Calculated properties

TiCpCl2 adsorbed on Si-terminated C49-TiSi2(021) (axes a < c < b) | rev-vdW-DF2 (remark: this method missed its lab check; the surface itself rearranges) | formation energy (reference phases: Ti(s), CH4(g), HCl(g), H2(g)): 0.20 eV
TMCS on bare Mo(110), molecular adsorption, coverage 0.89 nm⁻² | RPA@PBEsol//r2SCAN+rVV10 (remark: not checked against measurements; at best metastable, as a reacted form is lower in r2SCAN+rVV10) | electronic adsorption energy ΔE_ads, exothermic negative: -0.51 eV
the reaction CHNH* → CH* + NH* on Pt(111) | RPBE//rev-vdW-DF2 (remark: not checked against measurements) | energy change of the surface reaction, each species adsorbed on its own: -0.16 eV
MnP-type palladium monosilicide (space group Pnma), r²SCAN meta-GGA geometry, axes labelled c, a, b from longest to shortest | r2SCAN + spin-orbit coupling + Boltzmann transport with a constant mean free path (remark: the same calculation in r2SCAN missed its lab check) | nH(295 K) from the magnitude of the mean Hall coefficient: 6.60 ×10²² cm⁻³ | Hall mobility per nm of mean free path at 295 K: 0.683 cm²/Vs
Y3Au2 (space group P4/mbm), r2SCAN structure | r2SCAN + Boltzmann transport with a constant mean free path (remark: this method missed its lab check; the bands' parts of the mean Hall coefficient nearly cancel, so unequal scattering could change even its sign) | nH(295 K) from the magnitude of the mean Hall coefficient: 2.75 ×10²² cm⁻³ | Hall mobility per nm of mean free path at 295 K: 0.959 cm²/Vs
a Si dangling bond (backed by two Si and one O) near the interface of HfSiO4 on Si(001), 0.6 Å into the Si from interface 2, the lower (001) face of Si against HfSiO4, total charge 0, reaction: Si• + HF → Si-F + H | HISS (remark: one path at one site in one model; the released atom ends up bonded, not free; an end point may not be fully relaxed; more than one step, with one saddle converged; not checked against measurements) | energy of the transition state relative to the final state: 2.08 eV
cubic LuAl2 (space group Fd-3m), substitutional Al on the Lu sublattice paired with a single Lu vacancy | DFT (PBEsol) (remark: the same calculation in r2SCAN missed its lab check on diffusion in compounds) | migration energy barrier: 1.19 eV | sum of defect formation energy and migration barrier, stoichiometric crystal at 300 °C: 4.77 eV
bare Ru(0001) slab, reaction Hf(NMe2)4 → C8H23HfN4* + H* (by C-H scission; Hf(NMe2)4 = tetrakis(dimethylamido)hafnium) at a full inhibitor layer of methanesulfonic acid (bound by MeSO3H → CH3SO3* + ½ H2; 5.7 per nm²), 1.57 nm² periodic slab model | r2SCAN+rVV10 (remark: an inhibitor lifts off the surface, over an unknown barrier; includes a rearrangement of the surface; the inhibitors move aside, over an unknown barrier) | C–H distance between the reacting atoms in the transition state: 1.50 angstrom | H–Ru distance between the reacting atoms in the transition state: 2.82 angstrom | C–Ru distance between the reacting atoms in the transition state: 3.79 angstrom
the reaction Ti(CH3)* → Ti* + CH3* on N/Ti-terminated TiN(100) | harmonic transition-state theory on RPBE//rev-vdW-DF2 | log10(kf/s⁻¹) at 200 °C: 1.5 | log10(kf/s⁻¹) at 300 °C: 3.5 | log10(kf/s⁻¹) at 400 °C: 5.0 | lg(k_rev/s⁻¹) at 300 °C, site-normalised, unit coverages: 11.0
an O vacancy holding two H in amorphous InGaZnO4 of low density (4.75 g/cm³), Fermi level at the conduction band minimum, against ½O2 and ½H2 | r2SCAN meta-GGA (remark: a learned potential made the glass; not checked against measurements) | standard deviation of the defect formation energy across sites (q = +2): 0.47 eV | standard deviation of the defect formation energy across sites (q = 0): 0.48 eV
α-cristobalite SiO2(101) with 4.9 Cl per nm², reaction Ru(tmm)(CO)3 → Ru(tmm)(CO)2* + CO (Ru(tmm)(CO)3 = tricarbonyl(trimethylenemethane)ruthenium), 1.63 nm² cell, gas at 10 Pa | transition-state theory on HSE06-D3(BJ)//r2SCAN+rVV10 (remark: r2SCAN+rVV10 missed its lab check on sticking probabilities) | kB T² d ln k/dT for the reaction from the adsorbed state at 250 °C: 1.80 eV | common logarithm of the forward reaction rate coefficient (per second, from the adsorbed state) at 250 °C: -3.1 | log10 of the reverse rate constant in s⁻¹ at 250 °C: 10.1 | log10 of the reaction probability per surface collision at 250 °C: -16.6
the gas-phase dissociative ionization e⁻ + ZrCl(NMe2) → Zr(NMe2) + Cl⁺ + 2 e⁻ | ωB97M-V//ωB97X-D3(BJ) (remark: not checked against measurements; a ground state's spin is unsure) | thermochemical threshold at 0 K: 18.16 eV